DFT results

DFT-r2SCAN run on Ti2Ta3W2N8 (P-6m2) finished: largest atomic moment = 0.66 μB, magnetisation = 0.00 T, size of the spin polarisation at Fermi level = 0.00 %, lead of parallel spins over the best other order = -26.4 meV per magnetic atom
DFT-r2SCAN run on Ni8OSe15 (P1) finished: largest atomic moment = 1.28 μB
DFT-r2SCAN run on MnTa35N18 (Cm) (remark: the magnetic order is undecided) finished: largest atomic moment = 3.42 μB, magnetisation = 0.06 T, size of the spin polarisation at Fermi level = 9 %, lead of parallel spins over the best other order = 4 meV per magnetic atom
DFT-r2SCAN run on Mn4Ir5Au3Al2 (P4mm) finished: largest atomic moment = 3.93 μB, magnetisation = 0.00 T, size of the spin polarisation at Fermi level = 0.00 %, lead of parallel spins over the best other order = -150 meV per magnetic atom